DFT results

crystal & symmetry & functional & remark & highest zone-center phonon frequency [cm⁻¹] \\
\hline
Na₂PtS₂ & Immm & PET-OMat-S+D3(BJ) (machine-learned potential) & without LO-TO splitting & 354 \\
AgAl₃Ge₂Y₃ & P6̄2m & DFT (PBEsol) & without LO-TO splitting & 294 \\
AgAl₅Co₂Cu₂ & Cm & DFT (PBEsol) & without LO-TO splitting & 397 \\
In₂Mg₂SrZn₂ & R3̄m & DFT (PBEsol) & without LO-TO splitting & 215 \\
Pd₇V₅ & C2/m & PET-OMat-S (machine-learned potential) & without LO-TO splitting & 244 \\
Ga₂PdSrZn & I4̄m2 & DFT (PBEsol) & without LO-TO splitting & 197 \\
NbCoAl & Pnma & DFT (PBEsol) & without LO-TO splitting & 359 \\
CuNiTa & P6̄m2 & PET-OMat-S (machine-learned potential) & without LO-TO splitting & 273 \\
AgBaSbSe₃ & P2₁/m & DFT (r2SCAN) & without LO-TO splitting & 170 \\
InRuZr & Cmcm & DFT (PBEsol) & without LO-TO splitting & 208 \\
ordered SnS₀.₅Se₁.₅ & Pmn2₁ & PET-OMat-S+D3(BJ) (machine-learned potential) & without LO-TO splitting & 299 \\
MoNi₂Si₃ & R3m & PET-OMat-S (machine-learned potential) & without LO-TO splitting & 379 \\
VMn2Zn & P4/mmm & SevenNet-l3i5 (machine-learned potential) & doubtful: it relaxed to a cell whose proportions differ from the given one's by over 8%; without LO-TO splitting & 285 \\
FrLiZnPo2 & I-4m2 & DFT (PBEsol) & without LO-TO splitting & 312 \\
Ta2WMo & P4/mmm & PET-MAD-S 1.6 (machine-learned potential) & without LO-TO splitting & 210 \\
Ag₂CdS₂Se₂Si & Fmm2 & PET-OMAD-S (machine-learned potential) & without LO-TO splitting & 460 \\
BCo₂ScSi & I4mm & PET-OMat-S (machine-learned potential) & without LO-TO splitting & 532 \\
Hf₃S₁₀V₂ & C2/m & rVV10 & without LO-TO splitting & 360 \\
As₃Pd₄Sr₂ & I4̄m2 & DFT (PBEsol) & without LO-TO splitting & 265 \\
CsAuSe2S & C2/c & PET-OMat-S (machine-learned potential) & without LO-TO splitting & 329 \\
C₅Ta₃V₂ & C2/m & DFT (PBEsol) & without LO-TO splitting & 796 \\
La₂OS₂ & Cmc2₁ & SevenNet-l3i5 (machine-learned potential) & without LO-TO splitting & 363 \\
CrRh8 & I4/mmm & PET-OMat-S (machine-learned potential) & without LO-TO splitting & 241 \\
InMgSc₃ & Cmcm & PET-MAD-S 1.6 (machine-learned potential) & without LO-TO splitting & 264 \\
Al₆Cu₂Ru & P3̄m1 & DFT (PBEsol) & without LO-TO splitting & 305 \\
Au₂Ga₂Sn & P6₃/mmc & PET-MAD-S 1.6 (machine-learned potential) & without LO-TO splitting & 168 \\
SbScSe₃ & P2₁/m & PET-OMAD-S+D3(BJ) (machine-learned potential) & without LO-TO splitting & 269 \\
BaVAsO6 & P312 & SevenNet-0 (machine-learned potential) & without LO-TO splitting & 659 \\
CoFe₂Ni & Pmmm & MACE-MPA-0 (machine-learned potential) & without LO-TO splitting & 223 \\
Ti2TaAl9 & C2/m & PET-MAD-S 1.6 (machine-learned potential) & without LO-TO splitting & 375 \\
Au₂BaMgZn & I4̄m2 & DFT (PBEsol) & without LO-TO splitting & 239 \\
MoN₂WZr & Cc & PET-MAD-S 1.6 (machine-learned potential) & without LO-TO splitting & 630 \\